Simulation summary

Crystal	Space group	System	Method	WF [eV]
B2 TaRu	-	(110)-oriented surface, top layer TaRu, then TaRu	r²SCAN	4.47
SrPdP	P6_3/mmc, no. 194	(10-12)-oriented surface, top layer PdP, then 2 Sr	r²SCAN	3.64
LaAl12O19	P6_3mc, no. 186	(0001)-oriented surface, top layer LaO3, then Al	r²SCAN	2.45
Ca3Pd7Si4	C2/m	(001) surface, ending in half a plane of Si over PdSi	r²SCAN	3.92
ScNi5	P6/mmm, no. 191	(10-11)-oriented surface, top layer Ni, then Ni and Ni	r²SCAN	4.27
MgIr2O6	P42/mnm	(110) surface, ending in 2 O over O	r²SCAN	6.16
Mg2VRh5B2	P4/mbm, no. 127	(310)-oriented surface, top layer Mg, then B	r²SCAN	4.28
BaMo2(PO4)3	R-3c, no. 167	(10-11)-oriented surface, top layer O, then Mo	r²SCAN	5.22
KCr4O8	I4/m, no. 87	(001)-oriented surface, top layer KCr4O8, then KCr4O8	r²SCAN	5.27
CoAsS (cobalt arsenide sulfide)	Pmn2_1, no. 31	(001)-oriented surface, top layer As, then Co	r²SCAN	4.94
Bi2GaO5	C2/c	(001) surface, ending in Bi over O	r²SCAN	5.64
YRhSn	P-62m, no. 189	(11-21)-oriented surface, top layer 2 Rh, then 2 Y	r²SCAN	3.77
CaIrZn3	P4/nmm, no. 129	(100)-oriented surface, top layer a half-occupied layer of Zn, then CaIrZn	r²SCAN	3.95
PrPt4B	P6/mmm, no. 191	(0001)-oriented surface, top layer PrPt2, then 3 Pt	r²SCAN	4.42
TiCrAl6	P4/mmm, no. 123	(100)-oriented surface, top layer CrAl3, then TiAl3	r²SCAN	4.59
D019 La3Al	-	(0001)-oriented surface, top layer La3Al, then La3Al	r²SCAN	3.18